compound & space group & method & result \\
\hline
Na$_2$BaOsO$_5$ & #71 & r²SCAN & formation energy -1.88 eV atom⁻¹ \\
MgIn2Br3Cl & Immm & r²SCAN+rVV10 shifted to the HSE06 gap & refractive index along the a axis at 589 nm 2.26; refractive index along the b axis at 589 nm 2.22; refractive index for 589 nm light polarised parallel to the c-axis 2.26 \\
Li$_2$Ca$_3$Br$_8$ & #64 & HSE06 & theoretical minimum direct band gap 5.80 eV; theoretical SOC-corrected band gap 5.72 eV \\
Y$_3$Ni$_7$B$_2$ & #194 & r²SCAN & Y 4d projected DOS at the Fermi level (states/eV per Y atom) 0.46; Ni 3d projected DOS at the Fermi level (states/eV per Ni atom) 0.43; B 2p projected DOS at the Fermi level (states/eV per B atom) 0.30 \\
Hf2Zn2Al & Cmmm & r²SCAN & elastic tensor component C$_{11}$ 219 GPa; elastic tensor component C$_{12}$ 66.8 GPa; elastic tensor component C$_{13}$ 91.5 GPa; elastic tensor component C$_{22}$ 225 GPa; elastic tensor component C$_{23}$ 77.4 GPa; elastic tensor component C$_{33}$ 182 GPa \\
La$_2$PdPt$_4$Sb$_3$ & #115 & r²SCAN & formation energy -0.94 eV atom⁻¹ \\
Cu$_2$ZnSnTe$_3$Se & #8 & r²SCAN+rVV10 & occupied Se 4p band center relative to the Fermi level -3.91 eV \\
NaMgNiIO6 & P312 & r²SCAN & formation energy relative to the convex hull 143 meV per atom; atomization energy per atom 3.81 eV atom⁻¹; mass density 4.43 g/cm3; spin-orbit-corrected formation energy per atom -1.223 eV atom⁻¹ \\